Simulation summary

* 4H-SiC(000-1), with one H on each top C atom, after adsorbing 12.2 O per nm², 0.98 nm² cell: r2SCAN+rVV10 (remark: a rebuilt layer, which a real surface needn't reach; from a provisional projection; on the hexagonally stacked one of this polytype's two terraces) mean ICOHP per O–Si bond for added O coordinated to 2 Si and lying more than 0.6 Å below at least one of them -8.94 eV, mean ICOBI per O–Si bond for added O coordinated to 2 Si and lying more than 0.6 Å below at least one of them 0.76